amorphous In-Ga oxide (In:Ga = 2:1), 48 In atoms, defect-free, quenched sample 6
functional: LAK on r2SCAN geometries
remark: such values missed their lab check, which had only other elements; a learned potential made the glass
all-site mean magnitude of C_Q (e²qQ/h) for ¹¹⁵In: 203 MHz
magnitude of the ¹¹⁵In quadrupole coupling constant C_Q averaged over the 20 atoms with 5 O nearest neighbors: 204 MHz
magnitude of the ¹¹⁵In quadrupole coupling constant C_Q averaged over the 26 atoms with 6 O nearest neighbors: 204 MHz

amorphous indium gallium zinc oxide with an atomic ratio of In:Ga:Zn = 1:1:2, O atom (bonded to 2 In and 2 Zn; 3.67 Å from the defect) at interstitial H (charge +1; as a hydroxyl; nearest metals Zn at 2.4 Å, Zn at 2.4 Å, Zn at 2.5 Å, In at 2.7 Å and Zn at 2.8 Å)
functional: HSE06 on r2SCAN geometries
remark: such values missed their lab check; a learned potential made the glass; includes a lasting rearrangement of the glass
oxygen-17 quadrupolar coupling C_Q: -3.25 MHz

Si(111), with one H on each top Si atom, etch step (*Si)3Si(CH3) + H2O(g) → (*Si)2Si(CH3)(OH) + *SiH (H2O breaking the Si-Si back bond), 1.15 nm² cell
functional: r2SCAN+rVV10
barrier ZPE correction (referenced to the adsorbed initial state): -0.02 eV
transition-state ZPVE relative to that of the separated reactants: 0.00 eV
ZPE correction to the reactant adsorption energy: 0.02 eV
zero-point energy difference, product minus isolated reactants: 0.03 eV

Ta at the Σ3 (111)[1-10] symmetric tilt grain boundary in fcc Ir, one solute atom per 0.77 nm²
functional: RPBE
remark: the same calculation in r2SCAN missed its lab check
minimum segregation energy over all sites, relative to a substitutional site in bulk Ir (negative if bound): -0.10 eV